First-principles data

Ti3VWC5 (R3m), P substituting for C (site 4 of 5), 1 in 20 by r2SCAN → energy of substitution 0.9 eV
cubic TiMnRuAl (F-43m), Co-on-Mn substitution, 1 out of 8 by PBEsol (remark: doubtful) → energy of substitution -1.0 eV